Computed values

RPBE on rescaled r2SCAN geometries gives an isolated [111] wire in vacuum, 0.95 nm in diameter, of Al [Fm-3m, #225] (31 atoms per period) (remark: this method missed its lab check on elements' work functions) a work function of 3.82 eV.
RPBE on rescaled r2SCAN geometries gives an isolated [010] wire in vacuum, 0.43 nm in diameter, of NiSi [Pnma, #62] (Ni2Si2 per period, 4 atoms in total) (remark: this method missed its lab check on elements' work functions; counted from a Fermi level inside its gap) a work function of 4.58 eV.
RPBE on rescaled r2SCAN geometries predicts that an unsupported (100) film with a thickness of 1.75 nm, made of CoSi [P2_13, #198] (32-atomic-layer slab, Co/Si termination on both sides, each cut 0.87 Å above the adjacent Co/Si layer) (remark: this method missed its lab check on elements' work functions) has a work function of 4.43 eV.
RPBE on rescaled r2SCAN geometries gives a free-standing 0.81 nm diameter [111] nanowire of RhAl [Pm-3m] (20 atoms per repeat, as Al10Rh10) (remark: this method missed its lab check on elements' work functions) a work function of 4.30 eV.
rev-vdW-DF2 gives an adlayer of OH on Al-terminated Al3Ta(110) (1.4 nm² cell) (remark: the surface itself rearranges; at best metastable in rev-vdW-DF2; lies above a mixture of thinner and denser layers in rev-vdW-DF2; may be far too high, as forms that rebuild the surface were set aside) a work function (17.2 per nm²) of 2.39 eV and a mean Bader charge per adsorbate (17.2 per nm²) of -0.88 e.
r2SCAN+rVV10 gives pseudomorphic iron on a bare MgO (100) surface (1 ML) a work function of 4.08 eV, a shortest distance from the first layer to substrate O of 2.12 Å, a Bader charge per atom of the first layer of -0.04 e, a magnitude of the top layer's Hirshfeld spin moment per atom of 3.42 μB and a top layer's d-band centre relative to the Fermi level of -1.60 eV.
rev-vdW-DF2 gives the (110) facet of NiAl, Al/Ni-terminated, with adsorbed NH2 (in-plane cell area 0.94 nm²) a work function (8.5 per nm²) of 2.79 eV and a mean Bader charge per adsorbate (8.5 per nm²) of -0.71 e.
r2SCAN+rVV10 gives pseudomorphic Rh on Ir(110) (3 monolayers) a work function of 4.56 eV, a shortest distance from the first layer to substrate Ir of 2.65 Å, a Bader charge per atom of the first layer of 0.07 e, a magnitude of the top layer's Hirshfeld spin moment per atom of 0.85 μB and a top layer's d-band centre relative to the Fermi level of -1.86 eV.